OFR2 run on wolframite-type MgMoO4, Ru(Mg), 1 out of 4 (remark: doubtful: it includes the strain energy of another functional's geometry) finished: energy of substitution = 4.99 eV